Simulation summary

NaCaHfNbO6 (space group F-43m), on the lattice of NaSrHfNbO6
functional: mBJ
remark: doubtful
reciprocal of the direction-averaged inverse hole effective mass: 1.753 m₀

Mg2CdI6 (space group C2/m), at p = 2 GPa
functional: HSE06+D3
remark: doubtful
reciprocal of the direction-averaged inverse hole effective mass: 0.825 m₀

BaCu2TiS4 (space group I222), at p = 4.5 GPa
functional: SCAN
reciprocal of the direction-averaged inverse hole effective mass: 0.377 m₀

CaC4O4 (space group I41/amd), -0.8% uniaxial strain along [100]
functional: TM
remark: doubtful
reciprocal of the direction-averaged inverse hole effective mass: 3.107 m₀

Si2GeC3 (space group Cm), +0.8% biaxial strain in the (100) plane
functional: PBEsol
reciprocal of the direction-averaged inverse hole effective mass: 0.631 m₀
elastic strain energy: 2.086 meV atom⁻¹
half-trace of the in-plane stress tensor (compression negative): 4.339 GPa

Ca2OS (space group I-42d)
functional: r2SCAN
remark: doubtful
reciprocal of the direction-averaged inverse hole effective mass: 2.861 m₀

SrIn2SnO6 (space group R-3), +0.5% (0001) biaxial strain
functional: HSE06
remark: doubtful
reciprocal of the direction-averaged inverse hole effective mass: 1.753 m₀

Zr2SnS6 (space group P-3m1), ε_biax = -3.6% in the (0001) plane, all other strains zero
functional: r2SCAN+D3(BJ)
reciprocal of the direction-averaged inverse hole effective mass: 0.392 m₀
elastic strain energy: 34.95 meV atom⁻¹
half-trace of the in-plane stress tensor (compression negative): -7.257 GPa